harmonic transition-state theory on RPBE//rev-vdW-DF2 run on ring-opening reaction of cyclo[CCCH(O)CHCHCH]* to adsorbed CHCHCHCCCHO over Ru(10-11) finished: log10 k_fwd (s⁻¹) at 200 °C = 6.0, log10 k_fwd (s⁻¹) at 300 °C = 7.4, log10 k_fwd (s⁻¹) at 400 °C = 8.3, log10 kb(300 °C) in s⁻¹, backward reaction = -1.3
ωB97M-V/C-PCM//B3LYP-D4 run on H3PO4 attack on a Ga(OH)2(H2O)-AsH2 cluster representing GaAs with Ga–As bond rupture in aqueous medium, 4 additional explicit H₂O, etchant at 1 mol L⁻¹, path starting with binding of the new group at the metal center (remark: this method missed its lab check; the change with temperature is unreliable; the metal has fewer neighbors than in many solids, so may react far more easily than its film; the metal may hold too few waters; ωB97M-V's barriers on metals are below measured ones) finished: log10(k_Eyring/s⁻¹) per bond at 80 °C with 1 mol/L etchant = -2.9, log10(k_Eyring/s⁻¹) per bond at 160 °C with 1 mol/L etchant = 0.0
a collision-limit estimate on PBE0-D3(BJ) run on gas-phase reaction MoCl4(NMe2) → MoCl4 + NMe2 (remark: not checked against measurements) finished: log10 of the upper limit to the high-pressure-limit rate constant (s⁻¹) at 200 °C = 0.3, log10 of the upper limit to the high-pressure-limit rate constant (s⁻¹) at 300 °C = 3.4, log10 of the upper limit to the high-pressure-limit rate constant (s⁻¹) at 400 °C = 5.6
DFT-r2SCAN run on S→Al substitution (S in place of Al) at the Σ3 (112)[1-10] symmetric tilt GB in CsCl-structure RhAl, replacing Al at the most open boundary site, coverage of one solute atom per 0.87 nm² (remark: not checked against measurements) finished: energy of the segregated solute minus that of the solute on a substitutional site in bulk RhAl = -0.93 eV
HSE06 ΔSCF on r²SCAN+rVV10 geometries run on OH-terminated m-HfO2(-111) (terminal OH: 2.3 nm⁻², bridging OH: 2.3 nm⁻²), O atom (in C5H6HfO; bonded to H and Hf, and to Hf of the surface) of the adsorbed product of the step (O)2Hf(C5H5)(NMe2)* + H2O → (O)2Hf(C5H5)(OH)* + HNMe2 (earlier: HfCp(NMe2)3 binds at O-H and loses NMe2 as HNMe2, then the grafted group loses NMe2 as HNMe2 to another O-H), at a coverage of 0.76/nm² (remark: not checked against measurements; the product may have lower forms) finished: ΔBE(O 1s) vs. gas-phase H2O (reference O bonded to 2 H) = -3.36 eV
ωB97M-V//ωB97X-D3(BJ) run on gas-phase dissociative ionization e⁻ + ZnMe(NHtBu) → ZnMe + NHtBu⁺ (rearranged) + 2 e⁻ (remark: not checked against measurements) finished: thermochemical threshold at 0 K = 8.29 eV
r²SCAN+rVV10 run on Cl-terminated Si(100)-(2×1) (one Cl per dimer atom), C atom (in C6H10; bonded to 3 H and C; one of 2 alike) of reacted 3-hexyne (turned into C6H10Cl (with Cl from the slab, on Si)), at a coverage of 0.85/nm² (remark: other products may be lower) finished: d(C–H) = 1.09 Å, length of the C–C bond = 1.53 Å, Δz above the uppermost heavy atom of the adsorbate-free surface = 2.0 Å
r²SCAN+rVV10 run on w-GaN:Yb with Yb at 16.7% of cation sites, cell and ions relaxed to zero stress, one Ga40Yb8N48 SQS cell, single ferroelectric domain (remark: not checked against measurements) finished: elastic stiffness coefficient c11 (Voigt notation) = 299 GPa, elastic stiffness coefficient c12 (Voigt notation) = 136 GPa, elastic stiffness coefficient c13 (Voigt notation) = 116 GPa, elastic stiffness coefficient c33 (Voigt notation) = 291 GPa, elastic stiffness coefficient c44 (Voigt notation) = 80 GPa